Calculated properties

## amorphous indium gallium oxide with an atomic In:Ga ratio of 3:1, Ga atom (bonded to 5 O; 3.04 Å from the defect) at an O vacancy with one H 2.6 Å away (charge -1; as H on metal; the missing O was bonded to 3 In; the metals nearest to the vacant site are In at 1.6 Å, In at 2.2 Å, In at 2.5 Å, In at 2.8 Å and Ga at 3.0 Å)
r²SCAN results
remark: such values missed their lab check; a learned potential made the glass; it may ionize in a larger cell; metals trap two of the electrons, and in HSE06 such forms are almost never as stable as charge +1
quadrupole coupling C_Q of ⁷¹Ga: 22.7 MHz
field-gradient asymmetry η: 0.53